r2SCAN-D4//ωB97X-D3(BJ) gives gaseous Se(NMe2)2 (name: bis(dimethylamido)selenium) (remark: not checked against measurements; the ion is at best metastable) an adiabatic electron affinity EA_ad of 0.31 eV and an anion VDE of 1.38 eV.
RPBE on r2SCAN geometries gives Ta monovacancy in a-Ta75Si25 (mean over sites) (remark: not checked against measurements; a learned potential made the glass; sites were chosen for an easy hop of the host's atom) a Ta vacancy formation energy, bulk tantalum reference of 2.60 eV.
CCSD(T)//ωB97X-D3(BJ) gives the electron-induced dipolar dissociation of gaseous RhOCl into O⁻ and RhCl⁺ (remark: not checked against measurements; some of this molecule's thresholds have a large triples correction) a thermodynamic threshold (T = 0 K) of 11.52 eV.
LAK ΔSCF on r2SCAN geometries gives an O atom (of a hydroxyl; neighbours Ga at 1.85 Å (which has 4 O), Ga at 2.10 Å (5 O); H at 0.978 Å; 0.98 Å from the defect) at interstitial H (charge -1; as a hydroxyl; nearest metals Ga at 2.4 Å, Ga at 2.6 Å, Ga at 2.7 Å, Ga at 2.8 Å and Ga at 2.9 Å) in amorphous Ga2O3 (remark: a learned potential made the glass; metals trap two of the electrons, and in HSE06 such forms are almost never as stable as charge +1; includes a lasting rearrangement of the glass; without the cell's charged background, about 0.2 eV higher per unit of positive charge) an O 1s XPS binding energy shift vs. the mean over O atoms in the defect-free film of 0.68 eV.